Calculated properties

Task: estimate the DFT (PBEsol) result for BaCa2O3 (space group Immm).
Answer: v$_{t}$ (polycrystal) 2.899 km/s and Debye temperature Θ$_{D}$ from the average sound velocity 378.7 K

Task: estimate the r2SCAN meta-GGA result for ordered Cd$_{0.5}$Zn$_{0.5}$CuO$_{2}$ (space group P$\bar{4}$2m).
Answer: v$_{t}$ (polycrystal) 2.487 km/s and Debye temperature Θ$_{D}$ from the average sound velocity 368.9 K

Q: What does HSE06 hybrid DFT give for Co3CuAl2 (space group P4mm) (remark: doubtful: it relaxed to a cell whose proportions differ from the given one's by over 8%)?
A: The v$_{t}$ (polycrystal) is 3.167 km/s and the Debye temperature Θ$_{D}$ from the average sound velocity is 449.6 K.

Task: estimate the DFT (PBEsol) result for Mg$_{8}$Te$_{7}$O (space group P3m1).
Answer: v$_{t}$ (polycrystal) 1.763 km/s and Debye temperature Θ$_{D}$ from the average sound velocity 191.7 K